## reaction Ir(MeCp)(cod)* + O* → Ir(cod)* + cyclo[C(CH3)CH(O)CHCHCH]* on Ir(100), cod: 1,5-cyclooctadiene
RPBE//rev-vdW-DF2 results
remark: this method puts whole depositions too far uphill
reaction energy (each species adsorbed separately): -2.52 eV

## c-BN, interstitial Ag (Ag_i) diffusion, path: the lowest for long-range travel, charge 0
DFT (r2SCAN) results
remark: not checked against measurements
migration barrier: 2.95 eV
migration volume (positive if pressure raises the barrier): 0.1 Å³
slope of the migration barrier with tensile biaxial strain in the (001) plane (minimum over orientations): -29 meV/%
slope of the migration barrier with tensile biaxial strain in the (001) plane (maximum over orientations): 25 meV/%
slope of the migration barrier with tensile strain under uniaxial stress along [110] (minimum over orientations): -297 meV/%
slope of the migration barrier with tensile strain under uniaxial stress along [110] (maximum over orientations): 267 meV/%

## amorphous In-Zn-O with In:Zn = 1:3, O atom (bonded to 1 In and 3 Zn; 3.79 Å from the defect) at two interstitial H from a split H2 (charge 0; as one H on metal and a hydroxyl; the metals nearest to either H are Zn at 1.6 Å, Zn at 2.3 Å, Zn at 2.4 Å, Zn at 2.4 Å and Zn at 2.6 Å)
DFT (r2SCAN) results
remark: not checked against measurements; a learned potential made the glass; with the core hole its sign may differ
initial-state O 1s binding-energy shift (relative to its element's mean in the defect-free film): 0.08 eV
initial-state O 1s binding-energy shift (relative to the same atom without the defect): 0.04 eV

## C dangling bond (backed by three C) with added H near the interface of SiO2 on diamond(111), 0.9 Å into the diamond from interface 2
hybrid DFT (HSE06) results
remark: one site in one model; a lower structure may be missing; not checked against measurements
binding energy (positive if bound) relative to interstitial H 3.0 Å into the diamond (Fermi level at the VBM of diamond): 5.67 eV
binding energy (positive if bound) relative to interstitial H 3.0 Å into the diamond (Fermi level at mid-gap of diamond): 7.17 eV
binding energy (positive if bound) relative to interstitial H 3.0 Å into the diamond (Fermi level at the CBM of diamond): 3.70 eV

## α-Ga2O3 (R-3c) with Cl on 2.08% of the O sites (1.3×10²¹ cm⁻³), periodic array of neutral dopants, at the undoped r2SCAN lattice
DFT (r2SCAN) results
remark: the same calculation in HSE06 missed its lab check
change from spin-orbit coupling in the optical effective mass (undoped host with as many electrons in rigid bands): 0.0 %

## amorphous In-Ga-Zn oxide (In:Ga:Zn = 2:1:3), Zn atom (neighbours O at 1.92, 1.92 and 2.03 Å; H at 1.70 Å; nearest metal Ga at 2.96 Å; 1.7 Å from the defect) at an O vacancy holding one H (charge -1; as H on metal; the missing O was bonded to 2 In and 2 Zn; nearest metals Zn at 1.8 Å, Zn at 1.9 Å, In at 2.4 Å, In at 3.1 Å and Zn at 3.5 Å)
HSE06 ΔSCF on r2SCAN geometries results
remark: not checked against measurements; a learned potential made the glass; the structure isn't a minimum in HSE06; it may ionize in a larger cell; metals trap two of the electrons, and in HSE06 such forms are almost never as stable as charge +1; without the cell's charged background, about 0.2 eV higher per unit of positive charge
core-level Zn 2p binding-energy shift (relative to its element's mean in the defect-free film): 0.33 eV

## cubic AlSc [No. 221], Cd replacing Sc
DFT (r2SCAN) results
Bader charge of Cd: -0.55 e
magnetic moment of Cd: 0 μB
relaxation volume: -0.3 Å³
shortest Cd-Al distance: 2.94 Å
shortest Cd-Sc distance: 3.28 Å

## amorphous In-Ga-O with In:Ga = 3:1, H atom (neighbours In at 1.72 Å (which has 5 O); nearest O at 2.52 and 2.56 Å) at an O vacancy holding one H (charge -1; as H on metal; the missing O was bonded to 3 In and 1 Ga; nearest metals Ga at 1.7 Å, In at 1.9 Å, In at 2.4 Å, In at 2.5 Å and In at 3.6 Å)
HSE06 on r2SCAN geometries results
remark: such values missed their lab check, which had only other elements; a learned potential made the glass; it may ionize in a larger cell; metals trap two of the electrons, and in HSE06 such forms are almost never as stable as charge +1
quadrupole coupling C_Q of ²H: 0.065 MHz
field-gradient asymmetry η: 0.04

## the reaction Ti(CH3CH(CH3)O)2* → Ti(CH3CH(CH3)O)(CH3C(CH3)O)* + H* on Si/Ti-terminated Ti5Si3(0001)
rev-vdW-DF2 results
remark: this method missed its lab check; the program warned about an electronic state
activation barrier from the adsorbed reactant: 0.33 eV

## MoO2Cl2 adsorption on the pristine 2×1 diamond(100) surface with symmetric dimers, intact molecule, surface coverage 0.99 nm^-2
HSE06-D3//r2SCAN+rVV10 results
remark: the same calculation in r2SCAN+rVV10 missed its lab check; partly dissociated, with a bond stretched by over 18%
adsorption energy (negative if bound): -3.32 eV

## (0001)-oriented wurtzite Al0.86B0.14N between short-circuited nitrogen-terminated TiN(111) electrodes, 8 cation planes thick, ordered alloy with zigzag chains of the rarer cation, rock-salt TiN strained to fit the film, single domain, at the interface that the polarization points toward
r2SCAN+rVV10 results
remark: not checked against measurements; an electrode reconstructed; an interface reacted
distance from the film's outermost cations to the electrode's first plane: 1.88 Å
buckling of the electrode's first plane: 0.08 Å
Bader charge of the nearer half of the electrode: -7.10 e/nm²
mean Bader charge of the film's outermost N: -2.34 e
greatest height of the film's N beyond its outermost cations: -0.51 Å

## excess carbon atom in a-Ti35Al15N50, in one cell, at the highest saddle of the easiest endless path, with nearby atoms N 1.41, N 1.41, Ti 2.08, Ti 2.24, Ti 2.51 Å away
DFT (r2SCAN) results
remark: a learned potential made the glass
Bader charge of C: 0.20 e
rough partial volume of C: 3.8 Å³
largest displacement of a host atom (one of N): 1.08 Å

## zircon-type O4SiZr, silicon–oxygen divacancy, charge -3, spin 1/2, about Cs symmetry, nucleus: O with 2 Zr at 1.92 to 2.00 Å, 4.57 Å from the atom with the most spin
r2SCAN on HSE06 geometries results
remark: in a test radical the isotropic part was over 25% off the all-electron value
isotropic ¹⁷O hyperfine coupling a: -4.41 MHz
axial ¹⁷O hyperfine coupling b (A∥ = a + 2b): -2.68 MHz

## Mo [Im-3m], W-N pair (W on Mo's site and interstitial N), 108-site supercell, 1.94 Å apart, sharing 4 host neighbours, N beside 5 Mo
DFT (r2SCAN) results
shortest N-Mo distance: 1.93 Å

## Pd_Nb defect 1.2 Å beneath the Si-terminated (10-12) surface of NbSi2
rev-vdW-DF2 results
remark: this method missed its lab check on pure metals
substitution energy (Pd taken from solid Pd, Nb returned to solid Nb): 0.46 eV
segregation energy (from the like site 4.1 Å deep, negative if this site is favored): -1.27 eV

## SiO2-covered Si(001), O atom (bonded to 2 Si at 1.60 to 1.63 Å with an angle of 158°; 3.5 Å from the defect's centre; 1.0 Å into the Si from the interface) at a Si dangling bond (backed by three Si, a model of the Pb1 centre) with added O (charge 0; spin moment 1 μB; 0.6 Å into the Si from the interface) in a stack
hybrid DFT (HSE06) results
remark: one small model of the interface; the defect has rebonded away from its first site
intrinsic-atomic-orbital (IAO) charge of O (ground state): -0.90 e